Calculated properties

Crystal & System & Theory & Remark & Result \\
\hline
amorphous In-Ga-Zn oxide (In:Ga:Zn = 2:3:1) & O vacancy holding one H (charge -1; with two electrons trapped on metals) & r2SCAN meta-GGA & not checked against measurements; a learned potential made the glass; with the core hole its sign may differ; some sites may ionize in a larger cell; some sites aren't minima in HSE06; some sites include a lasting rearrangement of the glass; most sites are probably less stable than at charge +1 & scatter (1σ) of the initial-state O 1s binding-energy shift (among 30 sites, each averaged over the O within 4 Å of the defect, relative to the same atoms without it) 0.10 eV \\
non-crystalline In-Zn oxide of metal composition In:Zn = 1:2 & interstitial H (charge -1; with two electrons trapped on metals) & r2SCAN meta-GGA & not checked against measurements; a learned potential made the glass; with the core hole its sign may differ; most sites may ionize in a larger cell; most sites include a lasting rearrangement of the glass; most sites are probably less stable than at charge +1 & scatter (1σ) of the initial-state O 1s binding-energy shift (among 29 sites, each averaged over the O other than a hydroxyl's within 4 Å of the defect, relative to the same atoms without it) 0.09 eV \\
amorphous In-Ga-Zn-O (In:Ga:Zn = 4:2:3) & O vacancy holding two H (charge +2) & r2SCAN meta-GGA & not checked against measurements; a learned potential made the glass; with the core hole its sign may differ & scatter (1σ) of the initial-state O 1s binding-energy shift (among 6 sites, each averaged over the O other than a hydroxyl's within 4 Å of the defect, relative to the same atoms without it) 0.07 eV \\